bismuth niobate [Cmc21]
functional: MGGAC
calculated band gap Eg: 2.84 eV
experiment: BiNbO4 (phase not stated): band gap = 2.6 eV

CdSnO2 [I-42d]
functional: LDA
calculated band gap Eg: 0.00 eV

TiCuAl4 [P4/mmm]
functional: WC
calculated band gap Eg: 0.00 eV

Cu4Si2S4TeSe [Cm]
functional: SCAN
calculated band gap Eg: 0.71 eV

AgCu2Al [Ama2]
functional: SCAN
calculated band gap Eg: 0.00 eV

pyrite-type platinum pernitride, (001) in-plane biaxial strain of +2.4%
functional: HSE06
calculated band gap Eg: 1.85 eV

TaN [P-62m], at 4 GPa
functional: HSE06
calculated band gap Eg: 0.00 eV
experiment: TaN (ε, hexagonal, P-62m) at ambient pressure: band gap = 0 eV (a metal, no gap)

BaIn2Se2Te2 [Cccm]
functional: r²SCAN+D3(BJ)-ATM
calculated band gap Eg: 1.84 eV